r²SCAN+D3(BJ) predicts that Pt₃TeSSe₄ [Cm] (at a pressure of 1 GPa) has a cell length a of 12.09 Å, a b of 3.751 Å, a cell length c of 8.312 Å, a mass density of 9.408 g/cm^3, a nearest-neighbor distance averaged over all atoms of 2.490 Å and a shortest bond length from Se to its first coordination sphere of 2.506 Å.